{"formula": "uncovered (110) face of tantalum", "case": "surface Ta atom (bonded to H and 10 Ta, and to B of the adsorbate; 0.1 Å above the adsorbate-free surface's top heavy atom; one of 3 alike) beside the adsorbed product of the step BH3 → BH2* + H*, areal coverage of 0.81 per square nanometer", "xc": "r²SCAN+rVV10", "remark": "the product may have lower forms", "bond length Ta-H [Å]": 2.12, "shortest bond length Ta-Ta [Å]": 2.82, "longest bond length Ta-Ta [Å]": 3.38, "bond length Ta-B (to the adsorbate) [Å]": 2.18}